Simulation summary

amorphous SiOC (9 at.% C, no H, modeled as Si42C10O64), one Ar atom, at one cell's lowest site, centred 3.41 Å from the nearest atom of the undisturbed glass, closest contact Ar to O 3.42 Å, at rest by r2SCAN+rVV10 (remark: the glass is a bond-switching model) -> Bader effective charge of argon 0.00 e, Δr_max of the host atoms 0.02 Å, glass strain energy 0.00 eV